PBEsol ΔSCF on r²SCAN+rVV10 geometries run on β-phase Ga2O3 (010) facet with a hydroxyl layer of 5.8 terminally bound and 5.8 bridge-bonded OH per nm², Cl atom (in Cl3Zr; bonded to Zr; one of 2 alike) of the adsorbed product of the step O-H* + ZrCl4 → O-ZrCl3* + HCl, at a coverage of 0.73/nm² (remark: its lab check passed, but had no case like this; the product may have lower forms) finished: binding energy Eb of the chlorine 2p3/2 level with respect to the vacuum level of the surface without adsorbates (calibrated to one measured line) = 203.27 eV
HSE06 ΔSCF on r²SCAN+rVV10 geometries run on α-cristobalite SiO2(101) with 4.9 single silanols per nm², Cl atom (bonded to 2 Al) of intact adsorbed [AlMe2Cl]2, coverage 0.61 per nm² (remark: its lab check passed, but had no case like this; partly dissociated, with a bond stretched by over 18%) finished: binding energy Eb of the chlorine 2p3/2 level with respect to the vacuum level of the surface without adsorbates (calibrated to one measured line) = 205.25 eV
PBEsol ΔSCF on r²SCAN+rVV10 geometries run on pristine copper (111) substrate, Cl atom (in ClO2W; bonded to W) of reacted WO2Cl2 (split into ClO2W (on Cu) and Cl (on Cu)), at a coverage of 1.14/nm² (remark: its lab check passed, but had no case like this; other products may be lower) finished: Cl 2p3/2 BE (vs. EF, one-point calibration to experiment) = 199.00 eV
PBEsol ΔSCF on r²SCAN+rVV10 geometries run on Si(100)-(2×1), with one OH and one H on each dimer, and every OH on the same side of the row, Cl atom (in a molecule with no bond to the surface; bonded to 3 F) of intact adsorbed ClF3, coverage 0.85 per nm² (remark: the surface is metastable, as it has a lower form; at best metastable, as a reacted form is lower; less sure, as electrons probably drifted into a level that the hole pulls down; a charge-transfer final state, so the main line may lie higher; functionals disagree widely) finished: binding energy Eb of the chlorine 2p3/2 level with respect to the vacuum level of the surface without adsorbates (calibrated to one measured line) = 206.90 eV
RPBE ΔSCF on r²SCAN+rVV10 geometries run on bare TiN(100), Cl atom (bonded to Ti of the surface) of the adsorbed product of the step TaCl5 → TaCl4* + Cl*, coverage 0.86 per nm² (remark: its lab check passed, but had no case like this; the product may have lower forms) finished: Cl 2p3/2 BE (vs. EF, one-point calibration to experiment) = 197.90 eV
r²SCAN ΔSCF on r²SCAN+rVV10 geometries run on pristine niobium (110) substrate, Cl atom (bonded to 3 Nb of the surface) of the adsorbed product of the step MoCl5 → MoCl4* + Cl*, at a coverage of 0.81/nm² (remark: its lab check passed, but had no case like this; the product may have lower forms) finished: Cl 2p3/2 BE (vs. EF, one-point calibration to experiment) = 199.55 eV
r²SCAN ΔSCF on r²SCAN+rVV10 geometries run on HfO2(-111) (monoclinic, clean surface), Cl atom (in Cl3Ti; bonded to Ti) of the adsorbed product of the step TiCl3* → TiCl2* + Cl* (earlier: TiCl4 dissociates at its bond to Cl), at a coverage of 0.76/nm² (remark: its lab check passed, but had no case like this; the product may have lower forms) finished: binding energy Eb of the chlorine 2p3/2 level with respect to the vacuum level of the surface without adsorbates (calibrated to one measured line) = 203.99 eV
r²SCAN ΔSCF on r²SCAN+rVV10 geometries run on bare NiSi(010), in the setting Pnma, whose b is the shortest axis, Cl atom (in Cl4W; bonded to W, and to Ni of the surface; Cl-W 2.31 Å, Cl-surface Ni 2.29 Å) of reacted WCl5 (split into Cl4W (on Ni and Si) and Cl (on Si)), coverage 0.89 per nm² (remark: its lab check passed, but had no case like this; the thin slab distorts; the surface is metastable, as it has a lower form; other products may be lower) finished: Cl 2p3/2 BE (vs. EF, one-point calibration to experiment) = 199.08 eV
r²SCAN ΔSCF on r²SCAN+rVV10 geometries run on AlN(10-10), with one F on each top Al and one H on each top N, Cl atom (bonded to Al of the surface; accepting an H bond from N) of reacted SiH2Cl2 (split into ClFH2Si (with F from the slab, with no bond to the surface) and Cl (on Al)), at a coverage of 1.08/nm² (remark: its lab check passed, but had no case like this; other products may be lower) finished: binding energy Eb of the chlorine 2p3/2 level with respect to the vacuum level of the surface without adsorbates (calibrated to one measured line) = 205.24 eV
r²SCAN ΔSCF on r²SCAN+rVV10 geometries run on bare, unpassivated amorphous Al2O3, Cl atom (bonded to Ti, and to Al of the surface; one of 2 alike) of intact adsorbed TiCl4, at a coverage of 0.90/nm² (remark: its lab check passed, but had no case like this; one small patch, and a learned potential made the glass; at best metastable, as a reacted form is lower) finished: binding energy Eb of the chlorine 2p3/2 level with respect to the vacuum level of the surface without adsorbates (calibrated to one measured line) = 205.33 eV
HSE06 ΔSCF on r²SCAN+rVV10 geometries run on Ge(100)-(2×1) with every dimer capped by one OH and one H, the OH groups aligned on one side of the row, Cl atom (bonded to Hf; one of 4 alike) of intact adsorbed HfCl4, at a coverage of 0.78/nm² (remark: its lab check passed, but had no case like this; at best metastable, as a reacted form is lower) finished: binding energy Eb of the chlorine 2p3/2 level with respect to the vacuum level of the surface without adsorbates (calibrated to one measured line) = 203.05 eV
HSE06 ΔSCF on r²SCAN+rVV10 geometries run on hydroxylated bixbyite Y2O3(111), with 3.1 bridging OH per nm², Cl atom (in Cl3Ti; bonded to Ti, and to 2 Y of the surface; one of 2 alike) of the adsorbed product of the step O-H* + TiCl4 → O-TiCl3* + HCl, coverage 0.52 per nm² (remark: its lab check passed, but had no case like this; the product may have lower forms) finished: binding energy Eb of the chlorine 2p3/2 level with respect to the vacuum level of the surface without adsorbates (calibrated to one measured line) = 202.71 eV
r²SCAN ΔSCF on r²SCAN+rVV10 geometries run on fluorinated ZnO(10-10) surface of wurtzite, 11.9 F per nm², Cl atom (in Cl3Ti; bonded to Ti, and to 2 Zn of the surface) of reacted TiCl4 (split into Cl3Ti (on F, O and Zn) and Cl (on Zn)), at a coverage of 0.75/nm² (remark: its lab check passed, but had no case like this; the surface is metastable, as it has a lower form; other products may be lower) finished: binding energy Eb of the chlorine 2p3/2 level with respect to the vacuum level of the surface without adsorbates (calibrated to one measured line) = 206.01 eV
r²SCAN ΔSCF on r²SCAN+rVV10 geometries run on clean (0001) surface of β-Si3N4, Cl atom (bonded to Si, and to Si of the surface; Cl-Si 2.48 Å, Cl-surface Si 2.08 Å) of intact adsorbed Si2Cl6, at a coverage of 0.67/nm² (remark: its lab check passed, but had no case like this; the surface is metastable, as it has a lower form; partly dissociated, with a bond stretched by over 18%; at best metastable, as a reacted form is lower) finished: binding energy Eb of the chlorine 2p3/2 level with respect to the vacuum level of the surface without adsorbates (calibrated to one measured line) = 205.49 eV
r²SCAN ΔSCF on r²SCAN+rVV10 geometries run on pristine tantalum (110) substrate, Cl atom (bonded to 3 Ta of the surface) of the adsorbed product of the step HfCl4 → HfCl3* + Cl*, at a coverage of 0.81/nm² (remark: its lab check passed, but had no case like this; the product may have lower forms) finished: Cl 2p3/2 BE (vs. EF, one-point calibration to experiment) = 199.73 eV
r²SCAN ΔSCF on r²SCAN+rVV10 geometries run on pristine tungsten (110) substrate, Cl atom (bonded to Si, and to W of the surface; one of 3 alike) of intact adsorbed SiCl4, at a coverage of 0.88/nm² (remark: its lab check passed, but had no case like this; at best metastable, as a reacted form is lower) finished: Cl 2p3/2 BE (vs. EF, one-point calibration to experiment) = 200.76 eV